When AgF₆GaNa (space group P4₂nm, #102) is calculated with r²SCAN shifted to the HSE06 gap, the static refractive index n(0) is 1.59, the electronic dielectric constant is 2.52, the 589 nm refractive index is 1.66, the birefringence in the long-wavelength limit is 0.079, the Δn(589 nm) is 0.130 and the absorption threshold for vertical transitions at α = 1 μm⁻¹ is 2.48 eV. We ran r²SCAN+rVV10 on CmBr₃ (space group Cmcm, #63) and found that its formation energy relative to the convex hull is 0.0 meV atom⁻¹, its cohesion energy is 4.20 eV/atom, its density is 6.92 g/cm³, its total magnetization is 0.00 μB per formula unit and its E_form (SOC) is -2.032 eV/atom.